DFT results

dissociation of adsorbed SiCl4 into SiCl3* and Cl* on Si-terminated C54 TiSi2(111) was studied in harmonic transition-state theory on optB88-vdW//rev-vdW-DF2 (remark: the same calculation in rev-vdW-DF2 missed its lab check on barriers), where its decadic logarithm of the forward rate coefficient in s⁻¹ at 200 °C equals 5.5, its decadic logarithm of the forward rate coefficient in s⁻¹ at 300 °C equals 6.7, its decadic logarithm of the forward rate coefficient in s⁻¹ at 400 °C equals 7.6, its 300 °C reverse rate constant per site at unit coverages, log10(k/s⁻¹) equals 0.8 and its log10 of the reactive sticking coefficient at 300 °C equals -5.1.
Interstitial Pt in alpha-quartz SiO2 in P3221 (charge +1, spin 1/2, about C2 symmetry, nucleus: Si with 4 O at 1.59 to 1.68 Å, 2.92 Å from the atom with the most spin, mean of 2 alike) was studied in DFT-HSE06, where its net spin within the atom's Voronoi cell equals 0.001 electrons.